Simulation summary

[PBEsol] AlB2-type NbB2 [#191], [11-20]–[0001] shear strain: +1.5%: R(589 nm) = 68.82 %, refractive index at 589 nm = 2.021, k at 589 nm = 4.100, refractive index at 193 nm = 2.458, k at 193 nm = 2.049
[DD-r2SCANH] In2PbCl2Br2 [#12], under biaxial strain of +2.4% in the (001) plane: theoretical Eg^dir = 3.007 eV